Calculated properties

FeCoNi (space group I4mm) was studied in SevenNet-0 (machine-learned potential) (remark: doubtful: it relaxed to a cell whose proportions differ from the given one's by over 8%), where its lowest optical phonon frequency at Γ (imaginary shown as negative) equals 128.3 cm-1.
AlIn₂Cu₃O₆ (space group C2/m) was studied in GGA-PBEsol, where its lowest optical phonon frequency at Γ (imaginary shown as negative) equals 72.47 cm-1.
TiHfN₂Cl₂ (space group Pmm2) was studied in PBE+D3(BJ), where its lowest optical phonon frequency at Γ (imaginary shown as negative) equals 86.48 cm-1.
Within GGA-PBEsol, Zn₅S₂Se₂Te (space group Imm2) is found to have a lowest optical phonon frequency at Γ (imaginary shown as negative) of 46.41 cm-1.
Ru₂PAs (space group Pmc2₁) was studied in MACE-MPA-0 (machine-learned potential), where its lowest optical phonon frequency at Γ (imaginary shown as negative) equals 87.81 cm-1.
InScY₂N₄ (space group Cm) was studied in PET-MAD-S 1.6 (machine-learned potential), where its lowest optical phonon frequency at Γ (imaginary shown as negative) equals 113.2 cm-1.
AlGa₃As₃Sb (space group P3m1) was studied in PET-OMAD-S (machine-learned potential), where its lowest optical phonon frequency at Γ (imaginary shown as negative) equals 40.54 cm-1.
VBGe₂ (space group P3m1) was studied in GGA-PBEsol, where its lowest optical phonon frequency at Γ (imaginary shown as negative) equals 144.6 cm-1.
Within SevenNet-l3i5 (machine-learned potential), TiHfGeSi₃ (space group C2) is found to have a lowest optical phonon frequency at Γ (imaginary shown as negative) of 110.8 cm-1.
Sn₃S₄Se₂ (space group C2/m) was studied in PET-MAD-S 1.6+D3(BJ) (machine-learned potential), where its lowest optical phonon frequency at Γ (imaginary shown as negative) equals 51.13 cm-1.
PbZnPdRu (space group P4mm) was studied in GGA-PBEsol, where its lowest optical phonon frequency at Γ (imaginary shown as negative) equals 86.77 cm-1.
Al₃AsSb₂ (space group Imm2) was studied in LDA, where its lowest optical phonon frequency at Γ (imaginary shown as negative) equals 63.47 cm-1.
Within PET-MAD-S 1.6 (machine-learned potential), In₅PAs₂Sb₂ (space group R3m) is found to have a lowest optical phonon frequency at Γ (imaginary shown as negative) of 28.48 cm-1.
Ag₂Na₃Cl₅ (space group R-3m) was studied in PET-MAD-S 1.6 (machine-learned potential), where its lowest optical phonon frequency at Γ (imaginary shown as negative) equals 37.89 cm-1.
HfGeN2O (space group Cc) was studied in GGA-PBE, where its lowest optical phonon frequency at Γ (imaginary shown as negative) equals 99.72 cm-1, its ⟨ε∞⟩ equals 4.123 and its zero-frequency electronic refractive index (directional average) equals 2.030.
VTaP₂ (space group Imm2) was studied in GGA-PBEsol, where its lowest optical phonon frequency at Γ (imaginary shown as negative) equals 179.5 cm-1.
Within MACE-MPA-0 (machine-learned potential), RuCoGeSi (space group P21) is found to have a lowest optical phonon frequency at Γ (imaginary shown as negative) of 130.4 cm-1.
Zn₂SO (space group P4/mmm) was studied in MACE-MPA-0 (machine-learned potential), where its lowest optical phonon frequency at Γ (imaginary shown as negative) equals -189.0 cm-1.
Within SevenNet-l3i5 (machine-learned potential), NbTaP₂ (space group Cm) is found to have a lowest optical phonon frequency at Γ (imaginary shown as negative) of 111.2 cm-1.
Within PET-MAD-S 1.6 (machine-learned potential), Zr₂Hf₂C₃N (space group R-3m) is found to have a lowest optical phonon frequency at Γ (imaginary shown as negative) of 80.47 cm-1.
GaInSb₂ (space group P3m1) was studied in PET-MAD-S 1.6+D3(BJ) (machine-learned potential), where its lowest optical phonon frequency at Γ (imaginary shown as negative) equals 39.80 cm-1.
AlZnScO₄ (space group R3m) was studied in MACE-MPA-0 (machine-learned potential), where its lowest optical phonon frequency at Γ (imaginary shown as negative) equals 86.59 cm-1.
Within MACE-MPA-0+D3(BJ) (machine-learned potential), MoWS₃Te (space group Pmn2₁) is found to have a lowest optical phonon frequency at Γ (imaginary shown as negative) of 17.57 cm-1.
Within GGA-PBEsol, VTa₂C₃ (space group Immm) is found to have a lowest optical phonon frequency at Γ (imaginary shown as negative) of 143.6 cm-1.
Within GGA-PBEsol, RbCsH₂ (space group R-3m) is found to have a lowest optical phonon frequency at Γ (imaginary shown as negative) of 45.70 cm-1.
Within GGA-PBE, ZrHfN₂ (space group P-6m2) is found to have a lowest optical phonon frequency at Γ (imaginary shown as negative) of 158.2 cm-1.
Nb₃TaO₈ (space group Cmmm) was studied in MACE-MPA-0 (machine-learned potential), where its lowest optical phonon frequency at Γ (imaginary shown as negative) equals 42.06 cm-1.
TaNiSi (space group F-43m) was studied in PET-OMat-S (machine-learned potential), where its lowest optical phonon frequency at Γ (imaginary shown as negative) equals 229.4 cm-1.
zinc germanium dinitride (space group R3m) was studied in GGA-PBEsol, where its lowest optical phonon frequency at Γ (imaginary shown as negative) equals 119.5 cm-1.
PbCoIrCr (space group F-43m) was studied in PET-OMat-S (machine-learned potential), where its lowest optical phonon frequency at Γ (imaginary shown as negative) equals 128.4 cm-1.
MoGeSi (space group P2₁/m) was studied in PET-OMat-S (machine-learned potential), where its lowest optical phonon frequency at Γ (imaginary shown as negative) equals 110.5 cm-1.
Within LDA, Cd₂AsI (space group P3m1) is found to have a lowest optical phonon frequency at Γ (imaginary shown as negative) of 27.14 cm-1.